Computed values

crystal  system  method  remark  shortest bond length O-Al [Å]  longest bond length O-Al [Å]  bond length O-W (to the adsorbate) [Å]
hydroxylated alpha-phase Al₂O₃ (0001) with 15.3 × 10¹⁴ bridging OH groups per cm²  surface O atom (bonded to 2 Al, and to W of the adsorbate; level with the adsorbate-free surface's top heavy atom) beside the adsorbed product of the step O-H* + O-WCl4* → (O)2WCl3* + HCl (earlier: WCl5 binds at O-H and loses Cl as HCl), coverage 0.73 per nm²  r2SCAN+rVV10  the product may have lower forms  1.84  1.99  1.91